* TeAsI (space group No. 11), (100) biaxial strain, ε = +2.4%: evGW@r2SCAN calculated band gap 1.42 eV
* Fe11Si (space group Cmmm), spins ferromagnetic: AM05 calculated band gap 0.00 eV
* Hf3ZrS5Te3 (space group P3m1), +2.4% biaxial strain in the (0001) plane, other dimensions held: r2SCAN+D3(BJ) (remark: doubtful: the gap is so narrow that the bands may be crossed or inverted) calculated band gap 0.13 eV
* Cd2Li2TlRbTe4 (space group No. 21): DFT-HSE06 calculated band gap 2.23 eV
* NiAs-type barium oxide, (11-20) biaxial strain, ε = -1.6%: revM06 calculated band gap 5.39 eV [experiment: unstrained BaO (Fm-3m): band gap = 3.9 eV]
* CrCsTe2 (space group No. 160), under 0.5 GPa: DFT-PBEsol calculated band gap 0.60 eV
* sodium hexafluoroiridate(IV) (space group No. 162), under 10 GPa: DFT-HSE06 (remark: doubtful) calculated band gap 1.99 eV
* ordered Al0.5Ga0.5N (space group No. 156), P3m1 configuration, 38% heteroatomic pairs: DFT-r2SCAN calculated band gap 3.27 eV
* Al5CoRu5Nb (space group No. 119), under 6 GPa: TASK calculated band gap 0.00 eV
* AlAgF6 (space group R-3), -2% uniaxial strain along [0001]: DFT-PBEsol calculated band gap 0.00 eV
* wurtzite magnesium selenide, uniaxial strain ∥ [1-100]: -0.75%: DFT (LDA) calculated band gap 2.42 eV [experiment: unstrained MgSe (zincblende, F-43m): band gap = 4.0 eV]
* CdCa2PSb (space group No. 36): PBEsol0 calculated band gap 1.94 eV
* UNa2F6 (space group No. 150): DFT-HSE06 calculated band gap 3.45 eV
* Ga2Ru3B2 (space group No. 65), uniaxial strain ∥ [001]: +2.4%: DFT-HSE06 calculated band gap 0.00 eV
* Sc4PtAu2Ga (space group R-3m): r2SCAN+rVV10 calculated band gap 0.00 eV
* PdIrRu4Ge2 (space group No. 115): DFT-r2SCAN calculated band gap 0.00 eV
* Ti2N2O (space group No. 12): DFT (LDA) calculated band gap 1.05 eV
* C10H12N2 (space group No. 14), under 1 GPa: evGW@r2SCAN calculated band gap 6.81 eV
* Sn3HgSTe3 (space group R3m): DFT-HSE06 calculated band gap 0.00 eV
* PdCoRhV (space group No. 47): PBEsol+SOC (remark: doubtful) calculated band gap 0.00 eV
* ordered Mg0.25Cd0.75Te (space group No. 121), (110) biaxial strain, ε = +1.5%: DFT-HSE06 calculated band gap 1.77 eV
* SnHfSe4 (space group No. 164): r2SCAN+rVV10 calculated band gap 0.73 eV
* PbSi2C2 (space group R3m): TM calculated band gap 0.00 eV
* C6H2F4O2 (space group No. 14), under 2 GPa: DD-RSH-CAM calculated band gap 6.48 eV